DFT results

Formula & Space group & System & Method & Average volume per atom [Å^3/atom] \\
\hline
ordered In$_{0.25}$Ga$_{0.25}$Al$_{0.5}$N & No. 12 & P = 2.5 GPa & BEEF-vdW & 9.8 \\